First-principles data

PdTa in Pmma by HISS (remark: without LO-TO splitting) => top zone-centre optical mode 199 cm-1
Co₂Mo in Immm, +3% (001) biaxial strain by PET-OMat-S (machine-learned potential) (remark: without LO-TO splitting) => top zone-centre optical mode 223 cm-1